r2SCAN-D4//ωB97X-D3(BJ) predicts that the dissociative attachment process e + SbF<sub>2</sub>Cl → F⁻ + SbFCl in the gas phase (remark: not checked against measurements) has a reaction threshold energy from thermochemistry at 0 K of 1.52 eV.
RPBE//rev-vdW-DF2 predicts that BBr<sub>3</sub>(ads) → BBr<sub>2</sub>(ads) + Br(ads) on the Mo(321) surface (remark: no saddle, as the path falls straight to the products; a reactant or product has no intact minimum; further bonds break past the saddle) has a maximum energy along the proposed reaction path, relative to the gas-phase reactant of -1.69 eV.